Calculated properties

When a Ge atom (bonded to 1 N at 1.92 Å and 3 Ge at 2.47 to 2.58 Å; bonded to the added N; 1.8 Å into the Ge from the interface) at a Ge dangling bond (backed by three Ge) with N in place of the Ge (charge -1; spin moment 1 μB; 1.2 Å into the Ge from the interface) in a stack of (001)Ge/Al2O3 structure is calculated with HSE (remark: one small model of the interface), the germanium partial atomic charge (IAO scheme, ground state) is 0.32 e.
We ran HSE on a Ge atom (bonded to 1 O at 1.82 Å and 2 Ge at 2.44 to 2.47 Å; 2.0 Å from the defect's centre; 0.8 Å into the Ge from the interface) at interstitial H (charge -1; 1.0 Å into the amorphous GeO2 from the interface) in a stack of (001)Ge/GeO2 structure (remark: one small model of the interface; includes a wider rearrangement of the stack; atoms move off their sites; the H stays a proton, with its electrons on the stack's own atoms) and found that its germanium partial atomic charge (IAO scheme, ground state) is 0.26 e.
When a Ge atom (bonded to 3 Si at 2.38 to 2.39 Å; 2.3 Å from the defect's centre; 7.3 Å into the Si0.75Ge0.25 from the Si0.75Ge0.25/SiO2 interface at the channel's lower face) at a Si vacancy (charge 0; spin moment 2 μB; 7.3 Å into the Si0.75Ge0.25 from the Si0.75Ge0.25/SiO2 interface at the channel's upper face) in a stack of HfO2/SiO2 on Si0.75Ge0.25(001) strained to Si is calculated with HSE (remark: one small model of the interface; the alloy is an ordered stand-in), the germanium partial atomic charge (IAO scheme, ground state) is -0.12 e.
When a Ge atom (bonded to 2 Ge at 2.45 to 2.46 Å and 1 Si at 2.52 Å; 2.1 Å from the defect's centre; 6.3 Å into the Si0.5Ge0.5 from the interface) at a Ge vacancy (charge 0; 7.8 Å into the Si0.5Ge0.5 from the interface) in a stack of coherent Si0.5Ge0.5/Si(001) heterostructure with Si0.5Ge0.5 strained to the substrate is calculated with HSE (remark: one small model of the interface), the germanium partial atomic charge (IAO scheme, ground state) is -0.04 e.